At the DFT-PBEsol level, PdNi<sub>2</sub>Sn<sub>4</sub> intermetallic (R-3m) (pressure: 16 GPa) (remark: without LO-TO splitting) shows a highest Γ-point phonon frequency of 274 cm-1.
According to DFT (LDA), calcium magnesium nitride (Ca<sub>6</sub>Mg<sub>2</sub>N) (Fm-3m) (remark: without LO-TO splitting) has a highest Γ-point phonon frequency of 339 cm-1.